Calculated properties

BeSO4 (I-4, No. 82) (pressure: 1.5 GPa) was studied in DFT-PBEsol (remark: without LO-TO splitting), where its highest Γ-point phonon frequency equals 1117 1/cm.

Within DFT-PBEsol, Sc2IrCu (Fm-3m, No. 225) (+0.8% (110) biaxial strain) (remark: without LO-TO splitting) is found to have a highest Γ-point phonon frequency of 268 1/cm.